We ran HISS on an O vacancy near the interface of monoclinic HfO2(001) on amorphous SiO2 (in the amorphous SiO2, 0.6 Å away from interface 1) (remark: one site in one model; shallow levels aren't counted) and found that its stable charge with the Fermi level at the VBM of monoclinic HfO2 is 2 e and its stable charge with the Fermi level at the CBM of monoclinic HfO2 is -1 e.